First-principles data

Crystal & Space group & Case & Theory & Result & lab value \\
\hline
gallium bismuth arsenide (Ga4BiAs3) & P-43m, #215 & - & r2SCAN+rVV10 & bulk modulus B 64 GPa & - \\
Cd3Te2S & P3m1, #156 & - & strained cells' stresses (r2SCAN) & longitudinal elastic constant cl (input to AMSET) 64 GPa & - \\
Cr2GaC & P63/mmc & - & r2SCAN meta-GGA & shear modulus 94.5 GPa; modulus of elasticity 232 GPa & - \\
BeSO4·4H2O & I-4c2, #120 & - & HSE06 hybrid DFT & calculated direct band gap 7.54 eV & - \\
Ba2P6O17 & P21 & - & r2SCAN+rVV10 & shear modulus 24 GPa; modulus of elasticity 61 GPa & - \\
BaSiO3 & R-3m & temperature: 300 & HSE06 hybrid DFT & lattice thermal conductivity along the c axis at 300 K (BTE, HSE06) 5.84 W/mK & - \\
Pr2PdGa7 intermetallic & P-4m2, #115 & (1 1 0) surface plane & GGA-PBEsol & WF 3.8 eV & - \\
yttrium platinum germanide (Y2Pt3Ge5) & Cmc2_1, #36 & - & r2SCAN meta-GGA & intrinsic coherence length ξ0 from r²SCAN 640 nm; London magnetic penetration depth of the defect-free crystal from r2SCAN 101 nm; λ⟨ω²⟩ (r2SCAN) 84 meV²; logarithmic average phonon frequency ω_log in r2SCAN 10.6 meV & - \\
magnesium zinc sulfide (Mg2ZnS3) & Cc, #9 & - & DD-RSH-CAM with spin-orbit coupling & calculated bandgap 5.0 eV & - \\
α-NaFeO2-type SrHfN2 & R-3m & - & Boltzmann equation in the hybrid HSE06 & HSE06 BTE fraction of phonon thermal conductivity arising from intermode tunneling at 300 K 3.16 %; anisotropy factor κ_lat(max)/κ_lat(min) at T = 300 K from the BTE with the HSE06 hybrid functional 1.40; lowest directional lattice thermal conductivity at 300 K from the Boltzmann transport equation with HSE06 6.22 W/mK; average phonon linewidth as a percentage of frequency at 300 K from a BTE calculation at the HSE06 level 3.37 %; average lattice thermal conductivity at 300 K (HSE06) 7.9 W/mK & - \\
lutetium nickel phosphide (LuNi4P2) & P4_2/mnm, #136 & - & r2SCAN meta-GGA & shear modulus 84 GPa; modulus of elasticity 220 GPa & - \\
zinc-blende CoO & - & - & r2SCAN+U+rVV10 & calculated density 5.30 g/cm^3; E_hull (compound itself excluded from the hull) 28 meV per atom & CoO (phase not stated): density 6.45 g/cm³ (cubic) \\
BeHgSi2As4 & I-4 & - & r2SCAN meta-GGA & average volume per atom 21 Å³ per atom & - \\
HgCu2SiS4 & I-42m, #121 & - & r2SCAN+rVV10 with independent particles and HSE06's gap, where absorption reaches 1 per μm & optical absorption edge taken at α = 1 μm⁻¹ 1.62 eV & - \\
mercury beryllium sulfide (HgBeS2) & I-42d, #122 & - & HSEsol & calculated bandgap 2.5 eV & - \\
TlBa2NbO6 & C2/m & - & HSE06 hybrid DFT & calculated bandgap 3.5 eV & - \\